Calculated properties

crystal & space group & method & result \\
\hline
YTiZr & P3m1 & HSE06 hybrid DFT & average DOS within approximately ±0.2 eV of the Fermi level 1.264 states/eV per atom; average v_F 2.627 10⁵ m/s \\
cubic intermetallic ZrVW4 & F-43m & HSE06 hybrid DFT & average DOS within approximately ±0.2 eV of the Fermi level 0.429 states/eV per atom \\